Computed values

FeAl₂(PO₄)₃ (space group P1) by r²SCAN+U shifted to the HSE06 gap => refractive index at 589 nm (at 51° from a) 1.53, refractive index at 589 nm (at 44° from c) 1.54, refractive index at 589 nm (at 29° from b) 1.55
rutile-type VF₂ by r²SCAN+U shifted to the HSE06 gap => refractive index at 589 nm (across c) 1.57, refractive index at 589 nm (along c) 1.58
LiSrFeF6 (space group P21/c) by r²SCAN+U shifted to the HSE06 gap => refractive index at 589 nm (at 26° from c) 1.49, refractive index at 589 nm (along b) 1.49, refractive index at 589 nm (at 29° from a) 1.50
ZnNiTiO4 (space group P4122) by r²SCAN+U shifted to the HSE06 gap => refractive index at 589 nm (across c) 2.19, refractive index at 589 nm (along c) 2.18
AcCuZr₂N₄ (space group Cmcm) by r²SCAN shifted to the HSE06 gap => refractive index at 589 nm (along a) 3.21, refractive index at 589 nm (along b) 2.96, refractive index at 589 nm (along c) 3.24
Ta₂VO₆ (space group P3̄1m) by r²SCAN+U shifted to the HSE06 gap => refractive index at 589 nm (across c) 2.50, refractive index at 589 nm (along c) 2.31
RbBe₄P₃ (space group P4/mmm) by r²SCAN shifted to the HSE06 gap => refractive index at 589 nm (across c) 2.89, refractive index at 589 nm (along c) 2.91
BaInCl₃ (space group P2₁/m) by r²SCAN+rVV10 shifted to the HSE06 gap => refractive index at 589 nm (at 3° from c) 1.95, refractive index at 589 nm (along b) 1.97, refractive index at 589 nm (nearly perpendicular to the bc plane) 1.99
CuScSnSe₃ (space group P2₁/m) by r²SCAN shifted to the HSE06 gap => refractive index at 589 nm (at 53° from a) 3.76, refractive index at 589 nm (at 36° from c) 3.92, refractive index at 589 nm (along b) 4.01
Na₂PbPa₂O₇ (space group Imm2) by r²SCAN shifted to the HSE06 gap+SOC => refractive index at 589 nm (along a) 1.99, refractive index at 589 nm (along b) 2.05, refractive index at 589 nm (along c) 2.03
TlZrS₂Cl (space group P2₁/m) by r²SCAN+rVV10 shifted to the HSE06 gap => refractive index at 589 nm (nearly perpendicular to the ab plane) 2.66, refractive index at 589 nm (at 4° from a) 2.90, refractive index at 589 nm (along b) 3.11
CsYGeS3 (space group P21/m) by r²SCAN+rVV10 shifted to the HSE06 gap => refractive index at 589 nm (at 10° from c) 2.35, refractive index at 589 nm (at 32° from a) 2.63, refractive index at 589 nm (along b) 3.10
Np₂PuS₆ (space group Immm) by r²SCAN shifted to the HSE06 gap => refractive index at 589 nm (along a) 3.37, refractive index at 589 nm (along b) 3.68, refractive index at 589 nm (along c) 3.58
PrGdAg₂O₄ (space group P3̄m1) by r²SCAN shifted to the HSE06 gap => refractive index at 589 nm (across c) 2.19, refractive index at 589 nm (along c) 2.10
CsNiO₂ (space group C2/c) by r²SCAN+U shifted to the HSE06 gap => refractive index at 589 nm (along b) 1.64, refractive index at 589 nm (at 34° from a) 1.95, refractive index at 589 nm (at 19° from c) 2.27
Na₃LiCe₂S₆ (space group C2/m) by r²SCAN shifted to the HSE06 gap => refractive index at 589 nm (perpendicular to the ab plane) 2.43, refractive index at 589 nm (along b) 2.73, refractive index at 589 nm (along a) 2.75
MgTcBr6 (space group P-31m) by r²SCAN+rVV10 shifted to the HSE06 gap => refractive index at 589 nm (across c) 2.28, refractive index at 589 nm (along c) 2.39
Bi5MnFe4O15 (space group P1) by r²SCAN+U shifted to the HSE06 gap => refractive index at 589 nm (at 30° from a) 2.46, refractive index at 589 nm (at 21° from b) 2.56, refractive index at 589 nm (at 26° from c) 2.57
Cs₄CuAgAs₂ (space group C2/m) by r²SCAN+rVV10 shifted to the HSE06 gap => refractive index at 589 nm (along b) 2.62, refractive index at 589 nm (at 45° from a) 3.35, refractive index at 589 nm (at 43° from c) 3.55
BaLa2MnS5 (space group I4/mcm) by r²SCAN shifted to the HSE06 gap => refractive index at 589 nm (across c) 2.73, refractive index at 589 nm (along c) 2.77
Ac(OH)₂Cl (space group P2₁/m) by r²SCAN shifted to the HSE06 gap => refractive index at 589 nm (perpendicular to the bc plane) 1.78, refractive index at 589 nm (along b) 1.79, refractive index at 589 nm (along c) 1.80
Na₂MgS₂ (space group Ibam) by r²SCAN shifted to the HSE06 gap => refractive index at 589 nm (along a) 1.98, refractive index at 589 nm (along b) 1.93, refractive index at 589 nm (along c) 2.00
Co(ClO4)2 (space group R-3) by r²SCAN+rVV10 shifted to the HSE06 gap => refractive index at 589 nm (across c) 1.64, refractive index at 589 nm (along c) 1.65 [lab value: refractive index 1.5 (at 589 nm)]
ScVO2Br2 (space group Pmm2) by r²SCAN+U+rVV10 shifted to the HSE06 gap => refractive index at 589 nm (along a) 2.14, refractive index at 589 nm (along b) 1.95, refractive index at 589 nm (along c) 2.04